## SiHCl₂(NCCCC) at 150 °C
B3LYP-D3(BJ) energies with OrbMol vibrations in transition-state theory and a hole-coating simulation results
log10 of the fractional coverage θ on the less reactive surface: -3.57

## Me2NSiH2Me (T = 300 °C)
B3LYP-D3(BJ) energies with OrbMol vibrations in transition-state theory and a hole-coating simulation results
log10 of the fractional coverage θ on the less reactive surface: -6.12

## Ti(NMe2)4, 150 °C
B3LYP-D3(BJ) energies with OrbMol vibrations in transition-state theory and a hole-coating simulation results
log10 of the fractional coverage θ on the less reactive surface: -4.04

## N,N-dimethylsilanamine at 120 °C
B3LYP-D3(BJ) energies with OrbMol vibrations in transition-state theory and a hole-coating simulation results
log10 of the fractional coverage θ on the less reactive surface: -8.10

## BCl2(OMe), 150 °C
B3LYP-D3(BJ) energies with OrbMol vibrations in transition-state theory and a hole-coating simulation results
log10 of the fractional coverage θ on the less reactive surface: -4.62